HISS predicts that defect complex of an oxygen vacancy and an added fluorine atom near the a-SiO2/a-InGaZnO4 heterointerface (model 2) (in the amorphous SiO2, 1.7 Å away from interface 1) (remark: one site in one model; includes a wider rearrangement of the stack; not checked against measurements) has a binding energy (positive if bound) relative to a free F atom (Fermi level at the CBM of amorphous InGaZnO4) of 6.15 eV.
HSE06 predicts that an O vacancy with added F near the interface of SiO2 on the polar faces of GaN (a-SiO2/GaN(0001) Ga-face, interface 1, 0.7 Å into the a-SiO2) (remark: one site in one model; not checked against measurements) has a binding energy (positive if bound) relative to a free F atom (charge +1 before and after) of 6.62 eV, a binding energy (positive if bound) relative to a free F atom (charge 0 before and after) of 5.21 eV, a binding energy (positive if bound) relative to a free F atom (charge -1 before and after) of 5.05 eV, a binding energy (positive if bound) relative to a free F atom (Fermi level at the VBM of GaN) of 4.60 eV, a binding energy (positive if bound) relative to a free F atom (Fermi level at mid-gap of GaN) of 6.20 eV and a binding energy (positive if bound) relative to a free F atom (Fermi level at the CBM of GaN) of 5.21 eV.
HSE06 gives an O vacancy with added F near the interface of amorphous Al2O3 on amorphous InGaZnO4 (1.2 Å into the amorphous Al2O3 from interface 1) (remark: one site in one model; includes a wider rearrangement of the stack; a lower structure may be missing; not checked against measurements) a binding energy (positive if bound) relative to a free F atom (Fermi level at the VBM of amorphous InGaZnO4) of 1.95 eV, a binding energy (positive if bound) relative to a free F atom (Fermi level at mid-gap of amorphous InGaZnO4) of 3.26 eV and a binding energy (positive if bound) relative to a free F atom (Fermi level at the CBM of amorphous InGaZnO4) of 4.58 eV.
r²SCAN predicts that Ge_3≡Ge• + F near the HfO2/Ge(001) interface (d = 0.4 Å into Ge, interface 1: upper Ge(001)/HfO2) (remark: one site in one model; the site was built around H, so may be tight; a lower structure may be missing; not checked against measurements) has a binding energy (positive if bound) relative to a free F atom (charge 0 before and after) of 5.10 eV, a binding energy (positive if bound) relative to a free F atom (Fermi level at the VBM of Ge) of 5.02 eV, a binding energy (positive if bound) relative to a free F atom (Fermi level at mid-gap of Ge) of 4.89 eV and a binding energy (positive if bound) relative to a free F atom (Fermi level at the CBM of Ge) of 4.76 eV.
HSE06 predicts that an As dangling bond (backed by one As, one Ga and one In) with added F near the interface of Al2O3 on As-terminated In0.5Ga0.5As(001) (1.3 Å into the In0.5Ga0.5As from interface 2, the lower As-terminated (001) face of In0.5Ga0.5As against Al2O3) (remark: one site in one model; the site was built around H, so may be tight; a lower structure may be missing; the passivant doesn't stay bonded at the defect; the defect moves or rebonds away from this site; not checked against measurements) has a binding energy (positive if bound) relative to a free F atom (charge -1 before and after) of 4.00 eV, a binding energy (positive if bound) relative to a free F atom (Fermi level at the VBM of In0.5Ga0.5As) of 4.00 eV, a binding energy (positive if bound) relative to a free F atom (Fermi level at mid-gap of In0.5Ga0.5As) of 4.00 eV and a binding energy (positive if bound) relative to a free F atom (Fermi level at the CBM of In0.5Ga0.5As) of 4.25 eV.
HSE06 gives a Si dangling bond (backed by three Si, a centre of the Pb family) with added F near the interface of Si4O5N2 on (001)-oriented Si (0.9 Å from interface 1 on the Si side) (remark: one site in one model; the site was built around H, so may be tight; a lower structure may be missing; not checked against measurements) a binding energy (positive if bound) relative to a free F atom (charge 0 before and after) of 5.12 eV, a binding energy (positive if bound) relative to a free F atom (Fermi level at the VBM of Si) of 5.12 eV, a binding energy (positive if bound) relative to a free F atom (Fermi level at mid-gap of Si) of 5.12 eV and a binding energy (positive if bound) relative to a free F atom (Fermi level at the CBM of Si) of 5.07 eV.
HISS gives an O vacancy with added F near the interface of amorphous Al2O3 on bixbyite In2O3(001) (4.7 Å into the bixbyite In2O3 from interface 1) (remark: one site in one model; not checked against measurements) a binding energy (positive if bound) relative to a free F atom (charge +1 before and after) of 6.09 eV, a binding energy (positive if bound) relative to a free F atom (Fermi level at the VBM of bixbyite In2O3) of 2.78 eV, a binding energy (positive if bound) relative to a free F atom (Fermi level at mid-gap of bixbyite In2O3) of 4.55 eV and a binding energy (positive if bound) relative to a free F atom (Fermi level at the CBM of bixbyite In2O3) of 5.93 eV.
HSE06 gives an O vacancy with added F near the interface of amorphous HfO2 on amorphous In2O3 (5.4 Å into the amorphous HfO2 from interface 1) (remark: one site in one model; not checked against measurements) a binding energy (positive if bound) relative to a free F atom (charge +1 before and after) of 7.17 eV.
r²SCAN gives a Si dangling bond (backed by two Si and one O) with added F near the interface of HfO2/nitrided SiO2 on Si(001) (d = 0.4 Å into Si, interface 1: upper Si(001)/SiO2) (remark: one site in one model; the site was built around H, so may be tight; a lower structure may be missing; not checked against measurements) a binding energy (positive if bound) relative to a free F atom (charge 0 before and after) of 6.25 eV, a binding energy (positive if bound) relative to a free F atom (Fermi level at the VBM of Si) of 6.25 eV, a binding energy (positive if bound) relative to a free F atom (Fermi level at mid-gap of Si) of 6.25 eV and a binding energy (positive if bound) relative to a free F atom (Fermi level at the CBM of Si) of 6.25 eV.
HISS gives a Si dangling bond (backed by three Si, a model of the Pb1 centre) with added F near the interface of SiO2 on (001)-oriented Si (0.7 Å from interface 2 on the Si side) (remark: one site in one model; the site was built around H, so may be tight; a lower structure may be missing; not checked against measurements) a binding energy (positive if bound) relative to a free F atom (charge 0 before and after) of 5.73 eV, a binding energy (positive if bound) relative to a free F atom (Fermi level at the VBM of Si) of 5.73 eV, a binding energy (positive if bound) relative to a free F atom (Fermi level at mid-gap of Si) of 5.73 eV and a binding energy (positive if bound) relative to a free F atom (Fermi level at the CBM of Si) of 5.61 eV.
r²SCAN gives defect complex of an oxygen vacancy and an added fluorine atom near the a-HfO2/a-InGa3Zn2O8 heterointerface (in the amorphous HfO2, 5.8 Å away from interface 1) (remark: one site in one model; a lower structure may be missing; not checked against measurements) a binding energy (positive if bound) relative to a free F atom (Fermi level at the VBM of amorphous InGa3Zn2O8) of 3.38 eV, a binding energy (positive if bound) relative to a free F atom (Fermi level at mid-gap of amorphous InGa3Zn2O8) of 4.23 eV and a binding energy (positive if bound) relative to a free F atom (Fermi level at the CBM of amorphous InGa3Zn2O8) of 5.09 eV.
HISS gives an O vacancy with added F near the interface of Al2O3 on Al0.25Ga0.75N(0001) (0.8 Å into the amorphous Al2O3 from interface 1, the Ga face, (0001), of Al0.25Ga0.75N against Al2O3) (remark: one site in one model; a nearby site is lower; a lower state of another sort isn't counted; a lower structure may be missing; not checked against measurements) a binding energy (positive if bound) relative to a free F atom (Fermi level at the VBM of Al0.25Ga0.75N) of 3.76 eV and a binding energy (positive if bound) relative to a free F atom (Fermi level at mid-gap of Al0.25Ga0.75N) of 6.05 eV.
r²SCAN predicts that an O vacancy with added F near the interface of amorphous Al2O3 on amorphous InGaZn4O7 (0.4 Å into the amorphous Al2O3 from interface 2) (remark: one site in one model; a nearby site is lower; a lower state of another sort isn't counted; includes a wider rearrangement of the stack; an unsure charge correction; a lower structure may be missing; not checked against measurements) has a binding energy (positive if bound) relative to a free F atom (Fermi level at the VBM of amorphous InGaZn4O7) of 4.12 eV, a binding energy (positive if bound) relative to a free F atom (Fermi level at mid-gap of amorphous InGaZn4O7) of 4.78 eV and a binding energy (positive if bound) relative to a free F atom (Fermi level at the CBM of amorphous InGaZn4O7) of 5.44 eV.
HISS gives a regular C-C bond with added F near the interface of SiO2 on the polar faces of 4H-SiC (model 4) (1.1 Å deep in 4H-SiC, interface 1, Si-face (0001) 4H-SiC/SiO2) (remark: one site in one model; the defect moves or rebonds away from this site; the passivant doesn't stay bonded at the defect; not checked against measurements) a binding energy (positive if bound) relative to a free F atom (charge +1 before and after) of 4.21 eV and a binding energy (positive if bound) relative to a free F atom (Fermi level at the VBM of 4H-SiC) of 2.99 eV.
r²SCAN predicts that defect complex of an oxygen vacancy and an added fluorine atom near the a-Al2O3/a-In3GaZn2O8 heterointerface (in the amorphous Al2O3, 5.2 Å away from interface 1) (remark: one site in one model; a nearby site is lower; a lower state of another sort isn't counted; a lower structure may be missing; not checked against measurements) has a binding energy (positive if bound) relative to a free F atom (Fermi level at the VBM of amorphous In3GaZn2O8) of 4.50 eV, a binding energy (positive if bound) relative to a free F atom (Fermi level at mid-gap of amorphous In3GaZn2O8) of 5.09 eV and a binding energy (positive if bound) relative to a free F atom (Fermi level at the CBM of amorphous In3GaZn2O8) of 5.68 eV.
HSE06 predicts that an O vacancy with added F near the interface of orthorhombic Hf0.5Zr0.5O2(100) on amorphous SiO2 (0.3 Å into the orthorhombic Hf0.5Zr0.5O2 from interface 1) (remark: one site in one model; not checked against measurements) has a binding energy (positive if bound) relative to a free F atom (charge +1 before and after) of 6.85 eV, a binding energy (positive if bound) relative to a free F atom (charge 0 before and after) of 3.88 eV, a binding energy (positive if bound) relative to a free F atom (charge -1 before and after) of 3.33 eV, a binding energy (positive if bound) relative to a free F atom (Fermi level at the VBM of orthorhombic Hf0.5Zr0.5O2) of 2.20 eV, a binding energy (positive if bound) relative to a free F atom (Fermi level at mid-gap of orthorhombic Hf0.5Zr0.5O2) of 4.99 eV and a binding energy (positive if bound) relative to a free F atom (Fermi level at the CBM of orthorhombic Hf0.5Zr0.5O2) of 3.29 eV.